According to GGA-PBE, IrO2 [P42/mnm] (-1.5% biaxial strain in the (001) plane) has an electronic DOS in a window of about ±0.2 eV centered on the Fermi energy of 0.463 states/eV per atom.

According to r²SCAN, SnInAg2 [P3m1] (biaxial ε_∥ = -2%, (0001) plane) (remark: doubtful) has an electronic DOS in a window of about ±0.2 eV centered on the Fermi energy of 0.290 states/eV per atom.

According to GGA-PBEsol, Hg2AsI [R3m] (biaxial ε_∥ = -0.8%, (0001) plane) has an electronic DOS in a window of about ±0.2 eV centered on the Fermi energy of 0.098 states/eV per atom, a strain energy of 1.233 meV per atom and a direction-averaged in-plane stress σ_ip (positive for tension) of -0.734 GPa.

According to GGA-PBE, PdAg3 [Cmmm] has an electronic DOS in a window of about ±0.2 eV centered on the Fermi energy of 0.318 states/eV per atom.

According to GGA-PBE, NbTiO4 [Cmmm] has an electronic DOS in a window of about ±0.2 eV centered on the Fermi energy of 0.598 states/eV per atom.

At the GGA-PBEsol level, TaHfPb2O6 [P4/mmm] shows an electronic DOS in a window of about ±0.2 eV centered on the Fermi energy of 0.327 states/eV per atom.

At the PBE+D3 level, Ga2NP [P3m1] (biaxial ε_∥ = +2%, (0001) plane) shows an electronic DOS in a window of about ±0.2 eV centered on the Fermi energy of 0.078 states/eV per atom.

According to GGA-PBEsol, Ru2CaP2 [I4/mmm] has an electronic DOS in a window of about ±0.2 eV centered on the Fermi energy of 0.287 states/eV per atom, a direction-averaged Drude plasma frequency of 4.225 eV, an ω_p (basal plane) of 3.884 eV, a c-axis Drude plasma frequency of 4.835 eV, an orientationally averaged ρλ figure of merit of 17.27 10⁻¹⁶ Ω m² and a basal-plane ρλ of 20.29 10⁻¹⁶ Ω m².

At the GGA-PBEsol level, Rh2LaGe2 [I4/mmm] shows an electronic DOS in a window of about ±0.2 eV centered on the Fermi energy of 0.529 states/eV per atom, a direction-averaged Drude plasma frequency of 3.978 eV, an ω_p (basal plane) of 3.196 eV, a c-axis Drude plasma frequency of 5.201 eV, an orientationally averaged ρλ figure of merit of 15.51 10⁻¹⁶ Ω m² and a basal-plane ρλ of 21.15 10⁻¹⁶ Ω m².

At the GGA-PBEsol level, VTiO4 [I-4m2] (in the TiNbO4 lattice) shows an electronic DOS in a window of about ±0.2 eV centered on the Fermi energy of 0.615 states/eV per atom, a spin polarization ratio near the Fermi energy of 98.69 % and a maximum atom-resolved spin moment of 1.011 Bohr magnetons.

According to LDA, VBaSe3 [P6_3/mmc] (FM) has an electronic DOS in a window of about ±0.2 eV centered on the Fermi energy of 0.850 states/eV per atom, a spin polarization ratio near the Fermi energy of 70.68 % and a maximum atom-resolved spin moment of 0.810 Bohr magnetons.

At the GGA-PBEsol level, Sn8AuSb [C222] shows an electronic DOS in a window of about ±0.2 eV centered on the Fermi energy of 0.486 states/eV per atom.